Computed values

simple cubic Ge, (111) slab, 6.2 Å thick film by DFT (PBEsol) => surface energy per unit area 1.04 J m⁻² [lab value: Ge (Fd-3m): surface energy = 1.1 J/m² ((111) face, fracture energy, fracture experiments)]
CoCu (P-6m2), (11-20) slab, 6.2 Å thick film by optB86b-vdW (remark: doubtful: it includes the strain energy of another functional's geometry) => surface energy per unit area 2.28 J m⁻²
TiPtSi2 (Pmc2_1), (010) slab, 4.7 Å thick film by DFT (PBE) => surface energy per unit area 1.22 J m⁻²
TiNiSi (P4/nmm), (001) slab, 12.4 Å thick film by DFT (PBEsol) (remark: doubtful: it includes the strain energy of another functional's geometry) => surface energy per unit area 1.97 J m⁻²
B20 CoGe (P2_13), (001) slab, 7.0 Å thick film by DFT (PBEsol) (remark: doubtful: it includes the strain energy of another functional's geometry) => surface energy per unit area 1.59 J m⁻²
face-centered cubic Ir, (001) slab, 3.8 Å thick film by vdW-DF-C09 (remark: doubtful: it includes the strain energy of another functional's geometry) => surface energy per unit area 4.01 J m⁻²
Ca2NCl (R-3m), (11-20) surface, 9.0 Å film by DFT (PBE) (remark: doubtful: it includes the strain energy of another functional's geometry) => surface energy per unit area 1.09 J m⁻²
tetragonal GeO2, (100) slab, 9.0 Å thick film by PBEsol+D3(BJ) (remark: doubtful: it includes the strain energy of another functional's geometry) => surface energy per unit area 1.43 J m⁻²
chalcopyrite CuInS2 (I-42d), (110) slab, 7.9 Å thick film by DFT (PBE) => surface energy per unit area 0.40 J m⁻²
wurtzite MgTe, (10-10) slab, 11.9 Å thick film by DFT (PBEsol) => surface energy per unit area 0.33 J m⁻²
AlB2 (P6/mmm), (11-20) slab, 10.5 Å thick film by DFT (PBE) => surface energy per unit area 2.09 J m⁻²
AuAgI2 (R3m), (11-20) slab, 4.6 Å thick film by revPBE (remark: doubtful: it includes the strain energy of another functional's geometry) => surface energy per unit area -0.04 J m⁻²
FeCu4Al5 (P4/mmm), (101) surface, 8.6 Å film by DFT (PBEsol) (remark: doubtful) => surface energy per unit area 1.85 J m⁻²
hcp Al (P63/mmc), (10-10) surface, 9.9 Å film by DFT (PBE) => surface energy per unit area 0.83 J m⁻² [lab value: Al (Fm-3m): mean surface energy = 1.14 J/m² (at 23-32% of melting temperature, possibly oxidized surface, void annealing)]
hexagonal MnTe, (10-10) slab, 14.6 Å thick film by DFT-LDA (remark: not the ground state; doubtful: it includes the strain energy of another functional's geometry) => surface energy per unit area 0.77 J m⁻²
YScInN3 (P3m1), (11-20) surface, 8.4 Å film by DFT (PBE) => surface energy per unit area 1.97 J m⁻²